First-principles data

[DFT (PBEsol)] cubic YScF6 [Fm-3m] (remark: doubtful): electron band mass = 1.91 m_0
[MS0] monoclinic Na2MgZrTe4 [P2/m] (remark: doubtful): electron band mass = 0.32 m_0